First-principles data

With PET-OMAD-S (machine-learned potential), we obtain for zinc-blende Sn0.5Ge0.5 (+3% biaxial strain in (001), no Poisson relaxation) a lowest zone-centre optic mode frequency (negative when imaginary) of 209.8 1/cm. With revPBE+U, we obtain for GeTiO3 (space group P4mm) a lowest zone-centre optic mode frequency (negative when imaginary) of -89.78 1/cm, a mean high-frequency relative permittivity of 5.109, a n_avg (long-wavelength limit, mean over directions) of 2.260 and a linear birefringence (e-ray index minus o-ray index) of 0.013. Calculations on In2NAs (space group R3m) (-3% biaxial strain in (0001), no Poisson relaxation) with PET-OMat-S (machine-learned potential) yield a lowest zone-centre optic mode frequency (negative when imaginary) of 49.11 1/cm. Calculations on YSc2AlN4 (space group I4/mmm) with PET-OMat-S (machine-learned potential) yield a lowest zone-centre optic mode frequency (negative when imaginary) of -231.1 1/cm.